First-principles data

[SevenNet-l3i5 (machine-learned potential)] tetragonal Y2AuO4 (space group I4/mmm): lowest optical phonon at the zone centre (negative if imaginary) = -202.6 cm⁻¹
[PET-OMAD-S (machine-learned potential)] trigonal Ga2InP2Sb (space group P3m1): lowest optical phonon at the zone centre (negative if imaginary) = 40.27 cm⁻¹